Computed values

| Crystal | Space group | System | Method | Remark | Result |
|---|---|---|---|---|---|
| free pair of neutral niobium and mercury atoms | - | lowest electronic state found, positive when Hg carries the partial positive charge | scalar-relativistic r2SCAN | - | dipole moment with the atoms 1.4 Å apart -2.06 D; dipole moment with the atoms 1.5 Å apart -2.08 D; dipole moment with the atoms 1.6 Å apart -1.85 D; dipole moment with the atoms 1.8 Å apart -1.25 D; dipole moment with the atoms 2 Å apart -0.69 D; dipole moment with the atoms 2.2 Å apart -0.18 D |
| gas-phase dissociation GaHEt⁺ → GaEt + H⁺ | - | - | ωB97M-V//ωB97X-D3(BJ) | not checked against measurements | E_diss at 0 K 8.78 eV |
| the aqueous cleavage of the Si-N bond of Si(NHSiH3)3-NH2 (a cluster model of silicon nitride) by HF2⁻ with NH4⁺ | - | 3 further explicit waters, etchant at 1 mol/L, its parts already together, associative path | PBE0-D3(BJ)/SMD//B3LYP-D4 | this method missed its lab check; ωB97M-V's Si-N barriers are far below those from measured etch rates | Gibbs energy of activation at 25 °C taken as the largest increase from the reactants or any preceding minimum 42.8 kJ mol⁻¹; base-10 logarithm of the per-bond Eyring rate in s⁻¹ at 25 °C and a pre-associated etchant concentration of 1 mol L⁻¹ 5.3 |
| amorphous Al2O3 with 7.2 OH/nm² | - | reaction OH* + benzotriazole → C6H4N3* + H2O, surface cell area 1.11 nm² | optB88-vdW//r2SCAN+rVV10 | r2SCAN+rVV10 missed its lab check on barriers; a higher saddle may lie on the way; one patch of a glass that a learned potential made; other bonds change too; the slab has a lower form | apparent barrier (transition state vs. separated reactants) -0.95 eV |
| unpassivated Si(100) reconstructed into asymmetric dimers with p(2×2) periodicity | - | band of the skeletal bend at CH2 bonded to C and N (one mode per cell) at the reacting site after the step Hf(NEtMe)4 → Hf(NEtMe)3* + NEtMe*, 1.2 nm² surface cell | PBEsol | not checked against measurements; the product may have lower forms; rough, from few k-points | integrated IR absorption intensity per cell, summed over both in-plane polarisations 27 km/mol |
| NaSn5 | P-421m | r²SCAN geometry | r2SCAN with spin–orbit coupling | - | vF (Fermi-surface average) 11.8 ×10⁵ m/s |
| gaseous CHI3⁻ | - | doublet, anion of: triiodomethane | ωB97X-D3(BJ) | - | max. bond angle I-C-I 115 degrees |
| gas-phase dissociative electron attachment e⁻ + HfMe2 → HfMe⁻ + CH3 | - | - | r2SCAN-D4//ωB97X-D3(BJ) | not checked against measurements; the spin-orbit correction may lower a closed shell slightly too much | minimum energy thermochemically required for the reaction at 0 K 2.72 eV |
| the gas-phase ion-pair formation e⁻ + SnF3I → SnF3⁻ + I⁺ + e⁻ | - | - | CCSD(T)//ωB97X-D3(BJ) | not checked against measurements | minimum energy thermochemically required for the reaction at 0 K 8.60 eV |
| V_O defect in amorphous In-Ga-Zn oxide, In/Ga/Zn = 3/1/1 | - | sample-averaged value | HISS + transition-state theory with r2SCAN prefactors | a learned potential made the glass; not checked against measurements | diffusion activation energy of the defect (charge state +2, 100–400 °C) 1.51 eV |
| Cu(111) slab, initially bare, with I surface coverage of 9.1 atoms per square nanometre | - | reaction 1/2 I2(g) → I(surface), 0.66 nm² supercell | r2SCAN+rVV10 | this method missed its lab check; a rebuilt layer, which a real surface needn't reach | mean reaction energy between zero coverage and this coverage -1.34 eV; average ΔE of reaction over the coverage range from 6.1 per nm² to the present coverage 0.13 eV |
| N adatom on free-standing monolayer black phosphorus | - | - | r2SCAN+rVV10 | - | charge state with the lowest formation energy at midgap EF 0.00 e |
| amorphous indium gallium zinc oxide with an atomic ratio of In:Ga:Zn = 4:1:1 | - | O atom (neighbours In at 2.17 Å (which has 6 O), In at 2.20 Å (6 O), In at 2.22 Å (5 O), In at 2.35 Å (6 O); 3.88 Å from the defect) at an O vacancy holding one H (charge +1; as H on metal; the missing O was bonded to 4 In; nearest metals In at 2.0 Å, In at 2.1 Å, In at 2.2 Å, In at 2.8 Å and In at 3.7 Å) | HSE06 on r2SCAN geometries | such values missed their lab check; a learned potential made the glass | ¹⁷O quadrupolar coupling constant C_Q 2.09 MHz; η (EFG) 0.25 |
| Si3N4 (amorphous) | - | reaction Si-N + HF → Si-F + H-N of one molecule with one Si-N bond, for cleavage of one 1.63 Å bond selected for a low transition-state energy, where the attacked Si has 4 N neighbors and the departing N has 2 Si neighbors, with an Si–N–Si angle of 113° | PBE0-D3(BJ) on r2SCAN+rVV10 geometries | a learned potential made the glass; the molecule splits at another bond first; the attacked bond doesn't fully break | theoretical Γ-point band gap of the product supercell 4.88 eV |
| the aqueous reaction CH3C(O)OOH + SiHF(GeH3)2 → CH3COOH + SiF(OH)(GeH3)2 | - | undissociated molecules at 1 mol/L in pure water, no explicit solvent | DLPNO-CCSD(T)/CBS//B3LYP-D4 plus ωB97M-V/SMD solvation | checked against only a few measurements | reaction free energy at 25 °C -445.8 kJ mol⁻¹ |
| amorphous In-Ga-Zn oxide (In:Ga:Zn = 1:2:1) | - | Ga atom (bonded to 4 O; to 5 O without the defect; 2.17 Å from the defect) at an O vacancy holding one H (charge +1; as H on metal; the missing O was bonded to 1 In and 2 Ga; nearest metals Ga at 1.8 Å, In at 1.9 Å, Ga at 2.2 Å, Ga at 3.6 Å and Ga at 3.7 Å) | r²SCAN | not checked against measurements; a learned potential made the glass; includes a lasting rearrangement of the glass; without the cell's charged background, about 0.2 eV higher per unit of positive charge; with the core hole its sign may differ | initial-state Ga 1s core-level binding energy shift relative to the Ga average in the defect-free film -0.04 eV; initial-state ΔBE(Ga 1s) vs. the same atom without the defect 0.02 eV |
| reaction Rh(C2H4)2Cp(g) + 49/4 O2(g) → Rh(s) + 9 CO2(g) + 13/2 H2O(g) | - | - | ωB97M-V with measured sublimation enthalpies | this method missed its lab check | reaction enthalpy at 298 K -54.50 eV |
| Hf2Au | I4/mmm | r²SCAN geometry | LAK | - | ballistic-limit conductance per cross-sectional area, current crossing the (001) plane 0.256 ×10¹⁵ S/m²; ballistic-limit conductance per cross-sectional area, current crossing the (100) plane 0.352 ×10¹⁵ S/m²; ballistic-limit conductance per cross-sectional area, current crossing the (110) plane 0.385 ×10¹⁵ S/m²; ballistic-limit conductance per cross-sectional area, current crossing the (101) plane 0.346 ×10¹⁵ S/m²; ballistic-limit conductance per cross-sectional area, current crossing the (111) plane 0.381 ×10¹⁵ S/m² |
| the gas-phase reaction Ir(MeCp)(cod) → Ir(cod) + MeCp | - | cod: 1,5-cyclooctadiene | PBE0-D3(BJ) | not checked against measurements | reaction enthalpy at 298 K 461.8 kJ mol⁻¹; entropy change on reaction at a temperature of 298 K and a pressure of 1 bar 217 J/(mol K) |
| isolated Zr⁰–Zr⁰ atom pair | - | ΔE = E_pair − ΣE_atom, lowest electronic state identified | scalar-relativistic MP2 | not checked against measurements; far from CCSD(T), as second order isn't enough | energy relative to the separated atoms at R = 1.5 Å 15.68 eV; energy relative to the separated atoms at R = 1.6 Å 7.420 eV; energy relative to the separated atoms at R = 1.8 Å -0.884 eV; energy relative to the separated atoms at R = 2 Å -3.944 eV; energy relative to the separated atoms at R = 2.2 Å -4.954 eV |
| dimerized Ge(100)-(2×1) with one terminal Ge-H bond per dimer atom | - | etch step (*Ge)2(*GeH)GeF + HCl(g) → (*Ge)(*GeH)GeClF + *GeH (HCl breaking the Ge-Ge back bond), cell area 1.28 nm² | r2SCAN+rVV10 | its k-points omit Γ, so the gap may be too wide | highest occupied level of the slab relative to the vacuum level before reaction -5.22 eV; E_LUMO − E_vac of the slab before reaction -3.83 eV |
| first intermediate in the aqueous cleavage of the Si-Si bond of Si(SiH3)2(OH)-SiH3 (a cluster model of silicon) by HF | - | 4 further explicit waters, etchant at 1 mol/L, associative path; at this point: adduct | ωB97M-V/SMD//B3LYP-D4 | - | WBI of the Si–Si bond to the leaving group 0.95; partial charge on the central Si from IAO population analysis 0.60 e; IAO-derived partial atomic charge on the Si being displaced 0.35 e; Si–F Wiberg index for the newly created bond 0.35 |
| α-quartz SiO2 | P3221 | B on Si's site next to C on O's site, charge -1, spin 1, about C1 symmetry, nucleus: Si with 3 O at 1.63 to 1.64 Å and 1 C at 1.78 Å, 1.78 Å from the atom with the most spin | PBEsol on HSE06 geometries | the isotropic part lacks core polarization | isotropic HFCC of ²⁹Si 22.9 MHz; anisotropic part b of the silicon-29 hyperfine interaction (where A∥ = a + 2b) 2.58 MHz |
| isolated Pt adatom on single-layer WSe2 | - | prior to any reaction with the substrate | r2SCAN+rVV10 | this method missed its lab check | energy required to remove the adatom from the surface to vacuum as a free atom 2.67 eV |
| Al3Zr | Pm-3m | Zr vacancy | RPBE + transition-state theory with r2SCAN vibrations | the same calculation in r2SCAN missed its lab check on diffusion in compounds | lg D of the migrating defect, D in cm² s⁻¹, 300 °C -27.3 |
| clean (10-10)-oriented AlN surface | - | O atom (bonded to H and C, and to Al of the surface) of intact adsorbed iPrOH, coverage 1.08 × 10¹⁴ cm⁻² | r2SCAN+rVV10 | at best metastable, as a reacted form is lower | d(O–H) 0.97 Å; d(O–C) 1.48 Å; adsorbate–substrate bond distance d(O–Al) 1.89 Å; vertical position with respect to the top non-H surface atom prior to adsorption 1.8 Å |
| ferroelectric orthorhombic HfO2 | - | ruthenium substitutional on hafnium | HSE06 | a charge may not be stable; the carriers may be the host's own | highest stable defect charge state 3 e |
| hydrogen-free a-SiOC containing 9 at.% carbon (Si42C10O64 cell) | - | reaction Si-C + H2 → Si-H + H-C of one molecule with one Si-C bond, lowest value found among bonds of this type | rev-vdW-DF2 on r2SCAN+rVV10 geometries | barely checked against measurements; the glass is a bond-switching model; probably about 0.2 eV too low, to judge by coupled cluster on molecules | E(TS) − E(free molecule) − E(empty glass) 1.49 eV |
| antiparallel bilayer of MoS2 in AbA BaB stacking | - | stacking written from the bottom layer up, anion sites capitalized | rev-vdW-DF2 | not checked against measurements; sensitive to the choice of valence shells | interlayer separation measured between the facing planes of atoms 3.049 Å |
| gas-phase dissociative electron attachment e⁻ + ZnMe(iBu) → Zn(iBu) + CH3⁻ | - | - | PBE0-D3(BJ)//ωB97X-D3(BJ) | not checked against measurements | minimum energy thermochemically required for the reaction at 0 K 3.06 eV |
| process SiHF2(SiH3) + H2O2 → SiHF2(OSiH3) + H2O in the aqueous phase | - | in pure water, 1 M undissociated molecules, continuum solvation only | DLPNO-CCSD(T)/CBS//B3LYP-D4 plus ωB97M-V/SMD solvation | checked against only a few measurements | reaction free energy at 25 °C -564.0 kJ mol⁻¹ |
| ZrPtGe | Pnma | r2SCAN-relaxed structure, b < a < c | LAK | its Fermi surface is small, so slight doping could change this greatly | vF (Fermi-surface average) 3.48 ×10⁵ m/s |